First-principles data

HSE06 on r2SCAN+rVV10 geometries run on 4-layer stack of InSe in AbbA BccB CaaC AbbA stacking, sites labeled bottom to top, uppercase for anions, external vertical field D/ε0, upward taken as positive, frozen geometry, potential in the vacuum above minus that below, external linear potential removed (remark: not checked against measurements) finished: dipole potential step at E_ext = 0 V/nm = 2.0 mV, dipole potential step at E_ext = 2 V/nm = 5729.7 mV